Simulation summary

one O2 molecule on free-standing monolayer 1H-MoS2 with one Mo vacancy, chemisorbed, molecule dissociated | r²SCAN+rVV10 (remark: one such state, which may not be the lowest) | displacement of the most displaced sheet atom: 0.51 Å | net magnetic moment: 2 μ_B